Relaxed structures from a DFT study of N on O's site near the interface of amorphous HfO2 on amorphous InGa3Zn2O8

They can include metastable forms and reference structures, such as a clean host or a free molecule. Learned potentials proposed many of the starting structures, and made any amorphous part.

A periodic cell (Ga60Hf80In20NO319Zn40, charge +1), relaxed in HSE06:
520
Lattice="11 11 0 -11 11 0 0 0 25.96" pbc="T T T"
O -4.755 8.422 0.007
O 6.303 8.373 -0.002
Ga 0.848 4.851 0.15
Ga 0.877 15.862 0.192
O 0.636 1.346 0.396
O 0.647 12.35 0.395
Ga -9.196 9.375 0.563
Ga 1.803 9.365 0.554
O 4.519 5.747 0.706
O -6.722 10.993 0.666
O 4.309 10.992 0.656
O 4.488 16.759 0.728
O 0.458 8.121 0.846
O 0.555 19.045 0.806
O -0.725 5.851 0.908
O -7.564 8.469 0.92
O 3.445 8.459 0.878
Zn -6.23 12.884 1.01
Zn 4.763 12.902 0.989
O -0.739 16.851 0.956
In -1.247 2.452 1.097
In -1.234 13.431 1.121
O -3.271 9.944 1.294
O 7.692 9.991 1.294
O 1.823 5.518 1.628
O -3.825 5.86 1.686
Zn -3.694 11.828 1.705
Zn 7.283 11.877 1.7
O 1.82 16.507 1.685
O -3.816 16.858 1.724
Zn -3.932 7.972 1.77
Zn 7.076 7.971 1.788
In -1.203 9.788 1.822
In 9.758 9.837 1.851
O -9.995 10.365 1.949
O 1.057 10.377 1.95
Ga -6.51 9.773 2.093
Ga 4.502 9.781 2.089
Ga -9.605 12.293 2.148
Ga 1.412 12.289 2.147
O 6.215 13.637 2.131
Zn -5.276 15.563 2.111
Zn 5.692 15.599 2.061
Ga 0.51 6.775 2.242
O -7.856 13.03 2.19
O 3.159 13.027 2.19
O -4.774 13.606 2.153
Ga 0.498 17.774 2.268
O -1.973 18.816 2.34
O 0.583 3.031 2.395
In 3.471 6.766 2.416
O -1.995 7.764 2.353
O 0.594 14.018 2.413
O -2.098 3.747 2.533
Ga -2.114 5.636 2.527
O -1.647 11.84 2.478
O 9.331 11.88 2.48
Ga -2.102 16.593 2.539
In 3.45 17.774 2.461
O -2.1 14.712 2.559
Zn 2.605 3.853 2.685
Zn 2.623 14.842 2.711
O 5.213 8.081 2.848
O -5.793 8.077 2.865
O -5.229 11.039 2.978
O 5.771 11.063 2.99
O 1.733 7.847 3.114
O 1.698 18.854 3.154
O 4.219 4.921 3.352
O 4.225 15.919 3.369
O -0.407 5.801 3.525
O -7.678 10.174 3.463
O 3.347 10.162 3.473
Zn -3.438 13.844 3.637
Zn 7.544 13.912 3.601
O -0.41 16.783 3.552
Ga 1.517 9.646 3.725
Ga -9.508 9.659 3.735
Zn -6.96 12.008 3.708
Zn 4.049 12.007 3.712
Ga 0.151 4.077 3.885
Ga 0.166 15.064 3.902
O -0.705 9.624 3.969
O -0.726 20.654 3.997
O 1.174 11.744 4.088
O -9.843 11.754 4.082
O -2.813 6.04 4.302
O -2.813 17.056 4.292
O 1.889 4.291 4.55
In -1.961 7.952 4.494
Ga -4.261 10.643 4.466
Ga 6.734 10.65 4.478
In -0.913 11.775 4.503
In 10.073 11.802 4.516
In -1.971 18.966 4.494
O 1.899 15.269 4.577
Ga -5.565 7.875 4.713
Ga 5.42 7.874 4.706
O -3.913 8.88 4.684
O 7.073 8.881 4.671
O 3.478 6.908 4.875
O -2.983 11.961 4.937
O 3.46 17.899 4.883
O -0.763 2.971 5.034
O 8.019 11.944 4.965
O -0.753 13.952 5.04
Ga 3.454 5.064 5.147
O -4.407 14.578 5.081
O 6.608 14.563 5.097
Ga 3.462 16.057 5.163
O -7.32 12.953 5.284
O 3.688 12.955 5.286
Ga -3.784 16.198 5.548
Ga -3.787 5.191 5.559
O 1.602 9.285 5.577
O 1.6 20.303 5.589
O -5.11 6.434 5.715
O 5.902 6.445 5.716
O -5.137 11.229 5.972
O 5.864 11.22 5.996
In -9.102 12.244 6.023
In 1.903 12.25 6.019
Ga 2.756 8.021 6.128
Ga 2.746 19.024 6.126
Zn -5.938 13.911 6.164
Zn 5.071 13.9 6.173
O -6.439 8.689 6.334
O 4.563 8.688 6.345
O -1.282 7.894 6.451
O -1.29 18.898 6.454
O -0.204 0.329 6.568
O -0.209 11.315 6.556
Zn 0.005 9.312 6.678
Zn -0.006 20.322 6.68
Ga -0.561 3.394 6.805
O 4.067 4.538 6.824
Ga -3.563 12.096 6.761
Ga 7.44 12.085 6.778
Ga -0.561 14.389 6.808
O 4.078 15.527 6.836
Ga -6.271 10.374 7.105
Ga 4.729 10.367 7.128
O 1.05 2.647 7.308
O -0.475 5.139 7.296
O -3.067 5.185 7.281
O 1.04 13.624 7.324
O -0.465 16.135 7.293
O -3.059 16.182 7.269
Zn -5.354 7.229 7.414
Zn 5.651 7.233 7.416
O -7.983 11.001 7.388
O 3.015 11.002 7.387
O -1.912 2.321 7.586
Ga -1.889 6.61 7.619
O -4.687 13.319 7.567
O -1.921 13.32 7.577
O 6.318 13.314 7.581
Ga -1.88 17.602 7.616
O 2.036 7.42 7.704
O 2.038 18.423 7.709
O -2.708 10.758 7.785
O 8.295 10.754 7.814
O -3.609 7.644 8.229
Ga -1.098 11.636 8.195
Ga 9.907 11.638 8.211
Zn 0.918 5.89 8.268
O 7.391 7.635 8.253
Zn 0.92 16.889 8.275
O -5.236 10.392 8.604
O 5.763 10.373 8.633
In -3.311 3.602 8.681
O 0.39 9.81 8.661
In -3.32 14.603 8.677
O 0.391 20.808 8.664
Ga 4.211 4.673 8.76
Ga -3.568 9.412 8.847
Ga 4.21 15.668 8.768
O -6.463 6.652 8.89
O 4.539 6.655 8.893
Ga 7.444 9.402 8.878
Ga -8.814 10.338 8.898
Ga 2.183 10.337 8.895
Zn 1.769 2.659 9.017
Zn 1.778 13.649 9.024
O -0.814 6.897 9.212
Zn -5.535 12.536 9.177
Zn 5.463 12.555 9.195
O -7.235 13.885 9.151
O 3.767 13.878 9.158
O -0.819 17.887 9.214
Ga 2.84 7.39 9.44
Ga 2.84 18.387 9.447
O 2.361 5.467 9.594
O -7.561 9.175 9.582
O 3.445 9.174 9.558
O -4.988 15.638 9.557
O 6.012 15.632 9.569
O 2.362 16.463 9.598
Ga -0.292 8.687 10.007
O -9.062 11.78 9.966
O 1.949 11.769 9.979
O -1.106 11.992 10.028
O 9.899 11.992 10.043
Ga -0.287 19.685 10.011
O -2.068 9.323 10.122
O 8.942 9.306 10.144
O -3.834 13.059 10.095
O 7.174 13.06 10.104
In -4.686 6.639 10.19
In 6.327 6.64 10.188
O -2.136 4.16 10.453
O -4.59 8.828 10.475
O 6.429 8.828 10.513
O -2.155 15.163 10.454
O 1.328 7.837 10.597
Ga 4.859 9.89 10.642
O 1.321 18.827 10.601
Ga -1.451 5.87 10.679
Ga -6.149 9.885 10.667
Ga -1.458 16.869 10.686
O 1.117 3.152 10.757
O -6.182 11.704 10.767
O 4.827 11.711 10.781
O 1.121 14.14 10.761
Ga -2.703 11.935 11.004
Ga 8.305 11.94 11.02
Zn -10.519 11.443 11.145
Zn 0.47 11.439 11.128
O -2.862 6.857 11.172
In -7.692 13.001 11.191
In 3.305 12.992 11.213
O -2.861 17.855 11.211
Ga 1.84 4.813 11.387
Ga 1.839 15.804 11.394
Zn -3.764 14.473 11.578
Zn 7.233 14.493 11.566
O 3.521 4.017 11.706
O -0.026 5.33 11.689
Ga -3.066 8.808 11.669
Ga 7.959 8.799 11.713
O 3.525 15.013 11.7
O -0.033 16.31 11.681
O 5.111 6.637 11.878
O -5.925 6.666 11.864
O 0.072 9.598 11.851
O 0.079 20.602 11.86
In -0.72 3.151 12.029
In -0.72 14.137 12.023
O -3.326 10.688 12.197
O 7.731 10.683 12.227
O 4.476 9.357 12.342
O -6.494 9.371 12.38
Ga 4.725 5.035 12.549
Ga 1.13 8.043 12.486
O -2.634 13.09 12.5
O 8.348 13.112 12.509
Ga 4.718 16.053 12.53
Ga 1.103 19.029 12.491
O -0.025 1.298 12.826
O 2.109 6.331 12.816
O -0.006 12.286 12.82
O 2.092 17.317 12.815
O -8.202 11.939 12.899
O 2.828 11.968 12.948
O -4.813 15.043 13.008
O 6.231 15.14 12.993
Zn 5.676 8.066 13.142
Zn -5.327 8.055 13.177
O 1.277 3.718 13.339
O 1.264 14.716 13.338
O -0.411 7.406 13.41
O -3.422 8.253 13.359
O 7.587 8.252 13.422
O -0.442 18.391 13.391
Zn -0.616 10.419 13.467
Zn 10.343 10.41 13.465
Zn -7.601 10.202 13.597
Zn 3.467 10.223 13.62
O -1.292 4.205 13.813
O -1.309 15.19 13.803
Hf 0.234 16.516 13.85
Hf 0.26 5.519 13.861
Hf 1.571 1.939 14.085
O 2.088 8.628 14.055
Hf -3.594 11.792 14.071
Hf 7.423 11.851 14.087
Hf 1.555 12.947 14.105
O 2.078 19.603 14.056
O 4.306 5.246 14.4
O 4.275 16.237 14.372
Zn -2.076 7.485 14.498
Zn -2.15 18.35 14.552
Hf 3.182 6.943 14.695
O -2.087 10.685 14.722
O 5.728 13.069 14.735
Hf 3.155 17.918 14.701
O 8.892 10.681 14.757
O -5.276 12.99 14.754
O 4.891 8.006 14.909
O -6.086 7.908 14.966
O -10.492 10.765 15.045
O 0.495 10.777 15.085
Hf -5.297 14.982 15.076
Hf 5.732 15.049 15.06
O 6.084 10.669 15.206
O 1.673 5.669 15.348
O -4.878 10.575 15.259
O -2.549 13.127 15.332
O 8.491 13.145 15.343
O 1.633 16.676 15.352
O -7.737 10.548 15.505
O 3.281 10.597 15.519
O -7.939 13.414 15.489
O 3.004 13.45 15.522
O -3.695 16.07 15.505
O -3.666 5.069 15.624
O -0.897 5.938 15.623
O -0.959 16.941 15.591
O 0.428 2.16 15.752
Hf -1.864 4.095 15.81
O 0.381 13.186 15.763
Hf -1.895 15.071 15.792
O -3.002 7.887 16.143
Hf 1.579 9.454 16.145
Hf -1.081 11.843 16.11
Hf 9.95 11.838 16.107
Hf -6.386 11.886 16.107
Hf 4.577 12.012 16.112
Hf 1.542 20.448 16.158
O -3.156 18.671 16.277
Hf -4.815 8.801 16.4
Hf 6.166 8.944 16.358
O 2.691 7.677 16.582
O 2.684 18.666 16.597
O -0.046 19.085 16.693
O 0.019 8.095 16.759
Hf 0.683 6.162 17.048
Hf 1.835 2.944 17.128
O -0.042 4.081 17.052
O -5.471 15.041 17.122
O 5.401 14.981 17.054
O -0.088 15.121 17.051
Hf 0.649 17.183 17.057
Hf 1.788 13.972 17.166
O 5.422 7.312 17.386
O -0.945 10.399 17.532
O 10.179 10.367 17.485
O -5.498 7.174 17.563
O -5.014 12.175 17.6
O 5.935 12.243 17.599
Hf -4.111 16.891 17.594
O -2.544 4.25 17.735
O -2.611 15.4 17.684
Hf -1.853 19.508 17.749
Hf -4.139 5.592 17.831
Hf -1.843 8.467 17.76
O 7.529 9.762 17.79
O -1.455 1.799 17.895
O -3.527 9.619 17.909
O -6.065 9.714 17.866
O 4.972 9.786 17.861
O -8.832 10.062 17.898
O 2.166 10.071 17.896
O -7.463 12.843 17.866
O -1.505 12.881 17.875
O 3.465 12.883 17.902
O 2.188 4.772 17.975
O 2.133 15.824 18
Hf -7.324 8.072 18.423
Hf 3.723 8.142 18.38
O 1.098 1.73 18.537
O 1.005 12.737 18.56
O -2.731 6.816 18.687
Hf -5.726 13.772 18.743
O -2.785 17.916 18.729
Hf 5.257 13.839 18.806
Hf -0.929 3.615 18.91
O -0.188 5.74 18.918
Hf -1.023 14.7 18.888
O -0.281 16.798 18.895
O 1.658 18.525 18.996
O 1.826 7.461 19.104
Hf -4.594 10.855 19.172
Hf 6.418 10.966 19.19
Hf -0.913 11.479 19.249
O 5.493 5.661 19.328
Hf 10.101 11.378 19.255
Hf -8.289 11.47 19.311
Hf 2.661 11.491 19.332
N 4.182 6.349 19.483
O -0.82 8.379 19.547
O 6.123 15.719 19.463
O -0.861 19.495 19.53
O 3.825 17.425 19.645
O 6.907 13.082 19.79
O -4.056 13.305 19.751
Hf 1.817 5.536 19.88
Hf 1.761 16.635 19.906
O -6.315 11.92 19.951
O 4.623 11.947 19.979
O -7.713 9.413 20.086
O 3.296 9.462 20.086
O -2.65 10.835 20.09
O 8.366 10.788 20.084
O -10.174 10.811 20.217
O 0.768 10.761 20.163
O -2.232 15.58 20.221
O 0.763 3.856 20.315
O -2.097 4.499 20.3
O 0.67 14.927 20.294
O -1.064 2.035 20.435
O -6.589 14.471 20.439
O 4.177 14.454 20.435
Hf -1.511 6.489 20.462
Hf 0.988 8.752 20.518
O -1.187 13.132 20.488
Hf -1.547 17.515 20.453
Hf 0.979 19.779 20.52
O -4.857 9.718 20.887
O 6.156 9.77 20.918
O -8.542 12.644 21.088
O 2.328 12.636 21.124
Hf 4.711 16.333 21.192
Hf 4.73 5.384 21.305
O 0.416 6.771 21.29
O -2.916 7.689 21.324
Hf 7.536 14.305 21.261
O 0.402 17.817 21.258
O -2.921 18.706 21.34
Hf -3.31 14.235 21.351
Hf 0.619 2.218 21.507
Hf 0.534 13.348 21.552
O 2.686 5.657 21.694
O 2.632 16.6 21.73
Hf 4.39 9.075 21.849
Hf -2.892 9.638 21.788
Hf 8.111 9.649 21.806
Hf -6.614 9.056 21.876
O -0.734 9.473 21.928
O -4.321 15.906 21.909
O -0.729 20.499 21.92
O -4.392 4.941 21.996
O -5.727 7.191 22.002
Hf -6.719 13.022 22.001
Hf 4.182 13.023 22
O 5.321 7.217 22.094
O 2.298 8.453 22.14
O 2.287 19.444 22.141
O -1.848 16.686 22.45
O -1.884 5.733 22.522
O -6.712 10.981 22.526
O 4.221 10.98 22.517
O -4.712 13.142 22.521
O 6.193 13.178 22.5
O -2.329 2.797 22.869
O -6.775 14.954 22.925
O 4.212 14.989 22.898
Hf -3.736 17.678 22.947
Hf -3.779 6.71 22.954
O -2.247 13.804 23.021
O 0.501 3.42 23.096
Hf 1.626 6.789 23.068
O 0.488 14.512 23.146
Hf 1.625 17.773 23.074
O 0.465 0.908 23.219
O 0.415 11.962 23.236
O -3.885 8.761 23.425
O 7.237 8.705 23.496
O -2.334 10.752 23.473
O 8.68 10.764 23.495
Hf -0.338 10.166 23.729
Hf -0.338 21.15 23.74
Hf -1.305 4.304 23.787
Hf -1.35 15.418 23.928
O 0.361 8.222 23.97
O -6.752 8.931 24.015
O 4.286 8.949 24.01
O -7.818 12.704 24.018
O 3.162 12.724 24.017
O 0.312 19.208 23.953
O 5.807 5.953 24.45
O 3.114 6.355 24.38
Hf 7.093 13.235 24.392
O 3.096 17.368 24.392
O 0.296 5.787 24.471
O -5.221 5.986 24.47
Hf -3.872 13.207 24.453
O 0.32 16.809 24.531
Hf -7.055 10.868 24.567
Hf 3.925 10.875 24.558
Hf 1.29 2.155 24.67
O -4.904 11.317 24.726
O 6.088 11.329 24.676
Hf 1.268 13.194 24.676
O -2.489 17.537 24.712
Hf 4.14 4.478 24.816
O -2.601 6.79 24.76
Hf 4.138 15.5 24.782
O -2.963 3.997 24.957
O -9.071 10.318 24.971
O 1.934 10.313 24.965
Hf -3.497 9.926 25.125
Hf 7.496 9.962 25.141
O -2.988 14.951 25.079
Hf 4.642 7.465 25.323
Hf -0.811 7.362 25.368
Hf -6.389 7.467 25.365
O -5.582 14.003 25.421
O 5.423 14.026 25.398
Hf -0.804 18.376 25.41
O -0.331 3.485 25.497
O 2.319 3.818 25.461
O -1.387 9.435 25.474
O 2.334 14.833 25.478
O -1.395 20.418 25.514
O -0.32 14.509 25.552
Zn -3.753 5.53 25.778
Zn -3.806 16.511 25.82
O -2.759 12.315 25.913
O 8.21 12.362 25.887
